Q: What does r2SCAN give for Hf3ZrC2Se2 (P3m1)?
A: The average Bader volume per Hf atom is 12.7 Å^3, the average Bader volume per Zr atom is 13.2 Å^3, the average Bader volume per C atom is 14.9 Å^3 and the average Bader volume per Se atom is 23.5 Å^3.